1. CH3F adsorbed on Ir(211): detailed balance with unit sticking on r²SCAN+rVV10//rev-vdW-DF2 (remark: the same calculation in rev-vdW-DF2 missed its lab check on binding energies) log10 k_des(200 °C) in s⁻¹ 9.8, log10 k_des(300 °C) in s⁻¹ 10.6, log10 k_des(400 °C) in s⁻¹ 11.0
2. amorphous In-Ga-Zn oxide (In:Ga:Zn = 1:3:6), O atom (bonded to 2 In and 2 Zn; 2.92 Å from the defect) at an O vacancy holding one H (charge +1; as H on metal; the missing O was bonded to 2 In, 1 Ga and 1 Zn; nearest metals In at 1.8 Å, Zn at 2.2 Å, Ga at 2.2 Å, In at 2.5 Å and Zn at 3.4 Å): r2SCAN (remark: such values missed their lab check; a learned potential made the glass; includes a lasting rearrangement of the glass) ¹⁷O quadrupolar coupling constant C_Q -1.04 MHz, EFG asymmetry parameter η 0.73
3. H₃PO₄-mediated hydrolytic cleavage of the silicon–hydrogen bond of Si(SiH₃)₃-H (a molecular model of silicon) in water, extra explicit H2O: 3, etchant: 1 mol/L, pathway: direct, no adduct: ωB97M-V/SMD//B3LYP-D4 (remark: this method missed its lab check) in vacuo electronic energy contribution to the free energy of activation at 25 °C 86.6 kJ/mol, continuum solvation correction ΔΔG_solv to the free-energy barrier at 25 °C 7.2 kJ/mol, zero-point energy contribution to the Gibbs free energy of activation at 25 °C -4.0 kJ/mol, thermal enthalpy contribution to ΔG‡ at 25 °C -2.0 kJ/mol, entropy correction (-TΔS) to the Gibbs activation energy at 25 °C 60.5 kJ/mol
4. single Cd atom on unsupported monolayer hexagonal BN with a six-atom ring hole passivated by 6 H, one per rim atom, as adsorbed, periodic sheet model with 72 atoms: HSE06+rVV10 on r²SCAN+rVV10 geometries E_HOMO − E_vac (atom side) -5.91 eV, bottom empty electronic level, measured from the vacuum level on the side where the atom sits -1.31 eV
5. gaseous MnF2, name: manganese difluoride: ωB97M-V without VV10//ωB97X-D3(BJ) dipole moment μ 0.00 D
6. second transition state in the aqueous cleavage of the Ge-Si bond of GeH-Si at a corner of a ten-atom cage cut from silicon and capped with H, as on a (111) face, with Si elsewhere (a cluster model of SiGe) by F⁻, 3 further explicit waters, etchant at 1 mol/L, direct path with no adduct; at this point: H transfer: ωB97M-V/SMD//B3LYP-D4 IAO partial charge of the central Ge 0.52 e, leaving Si atom charge (IAO) -0.09 e
7. bare copper(111), HfCl4 adsorbed on a full inhibitor layer of acetylacetone (enol) (bound by Hacac → C5H7O2* + ½ H2; 2.7 per nm²), less one molecule per cell,, cell footprint 1.48 nm²: optB88-vdW//r²SCAN+rVV10 (remark: not checked against measurements; its electronic state is in doubt; the inhibitors move aside, over an unknown barrier) molecular E_ads, negative for exothermic adsorption -2.00 eV
8. amorphous HfO2 with 6.7 OH per nm², dimethylbis(methylcyclopentadienyl)hafnium adsorbed, 1.19 nm² cell: HSE06-D3(BJ)//r²SCAN+rVV10 (remark: not checked against measurements; crowded by its periodic images; one patch of a glass that a learned potential made) molecular E_ads, negative for exothermic adsorption -1.71 eV
9. the second intermediate in the aqueous cleavage of the Ta-O bond of TaO(OH)2-OTaO(OH)2 (a cluster model of Ta2O5) by HO2⁻ (keeping its O-O bond), 3 further explicit waters, etchant at 1 mol/L, a path on which the metal first binds the new group; at this point: with the bond whole and a new group other than water on the metal: ωB97M-V/SMD//B3LYP-D4 Wiberg index of the scissile Ta–O bond to the leaving group 0.39, IAO partial charge of the central Ta 1.88 e, leaving O atom charge (IAO) -0.82 e
10. clean (111) surface of aluminum, Cl atom (bonded to 2 Al of the surface) of the adsorbed product of the step MoCl4* → MoCl3* + Cl* (earlier: MoCl5 dissociates at its bond to Cl), adsorption density 0.91 nm⁻²: r²SCAN+rVV10 (remark: the product may have lower forms) shortest Cl(adsorbate)–Al(surface) bond length 2.34 Å, d_max(Cl–Al) to the surface 2.37 Å, Δz above the uppermost heavy atom of the adsorbate-free surface 2.1 Å
11. MoSi₂ thermal ALD with alternating MoO₂Br₂ and SiH₃Cl pulses, MoO₂Br₂ first, on Si-terminated tetragonal MoSi₂(112), doses: 10 Pa for 2 s then 100 Pa for 10 s, with 5 s purges: a mean-field microkinetic model on optB88-vdW//rev-vdW-DF2 (worse than guessing on published processes) (remark: this model missed its lab check; some by-products' volatility is assumed; saturation is unsure, as dense layers rebuild the surface; no growth of MoSi2, with solid SiO2 favoured; that may be false, as this functional puts deposition too far uphill) net growth per cycle of molybdenum at a deposition temperature of 100 °C 0.00 atoms/nm², net growth per cycle of silicon at a deposition temperature of 100 °C 0.00 atoms/nm², net growth per cycle of molybdenum at a deposition temperature of 300 °C 0.00 atoms/nm², net growth per cycle of silicon at a deposition temperature of 300 °C 0.00 atoms/nm², net growth per cycle of molybdenum at a deposition temperature of 400 °C 0.00 atoms/nm², net growth per cycle of silicon at a deposition temperature of 400 °C 0.00 atoms/nm²
12. gas-phase ligand exchange Pt(MeCp)(CH3)3 + SiH2I2 → Pt(MeCp)(CH3)2I + SiH2ICH3: PW6B95-D3(BJ)//ωB97X-D3(BJ) (remark: not checked against measurements; part of the path wasn't followed, so the barrier may be higher) 298 K activation enthalpy for the singlet channel measured from the separated-reactant asymptote 123.6 kJ/mol
13. AlH(N(CH₃)₃) adsorption on Al-terminated Al₃Ti(110): r²SCAN+rVV10//rev-vdW-DF2 (remark: the same calculation in rev-vdW-DF2 missed its lab check) formation energy referenced to solid Al and gas-phase CH₄, NH₃ and H₂ 1.64 eV
14. sublimation Cu2(C10H22N3)2(s) → Cu2(C10H22N3)2(g) (C10H22N3 has SMILES CC(C)N=C([N-]C(C)C)NC(C)C), C2/c molecular crystal with 2 formula units in the primitive unit cell: rev-vdW-DF2 (remark: this method missed its lab check on differences between like compounds; this functional's sublimation energies depend on the pseudopotentials) static sublimation energy without vibrational contributions 146.0 kJ/mol, sublimation enthalpy at 298 K from the static energy with a −2RT correction 141.0 kJ/mol, cohesive energy of the crystal relative to unrelaxed molecules 155.2 kJ/mol, ΔE_relax (isolated molecule, crystal geometry → optimized geometry) -9.2 kJ/mol
15. half-monolayer (2×1) phase of O in triply coordinated sites on Mo(110), surface Mo atom (bonded to O and 10 Mo, and to Cl of the adsorbate; 1.1 Å below the adsorbate-free surface's top heavy atom) beside reacted AlMe2Cl (split into CH3AlCl (on Mo and O) and CH3 (on Mo)), adsorption density 0.89 nm⁻²: r²SCAN ΔSCF on r²SCAN+rVV10 geometries (remark: its lab check passed, but had no case like this; other products may be lower) Mo 3d5/2 BE (vs. E_F, one-point calibration to experiment) 227.90 eV, Mo 3d5/2 CLS relative to the substrate component 0.01 eV, initial-state component of the Mo 3d5/2 binding energy shift with respect to the substrate line 0.19 eV, Mo 3d5/2 final-state shift vs. the substrate line -0.18 eV
16. H_i in a-InGaZnO₄ (quench rate 3 K/ps), q = 0, H–Zn = 1.83 Å, nearest O at 2.16 Å from H: r2SCAN (remark: a learned potential made the glass) net Bader charge of H -0.14 e